{"compound": "[NbO(O2)2(OH)]²⁻ dissolved in water", "system": "roughly pentagonal pyramidal, singlet, ligand bound by 4 O; ligand, in any protonation state: peroxide", "method": "ωB97M-V/SMD//B3LYP-D4 with no outer waters", "lowest Wiberg bond order from Nb to the ligand's O": 0.61, "highest Wiberg bond order from Nb to the ligand's O": 0.63, "Nb–oxo bond order (Wiberg)": 1.62, "Wiberg bond order of the Nb–hydroxide bond": 0.60}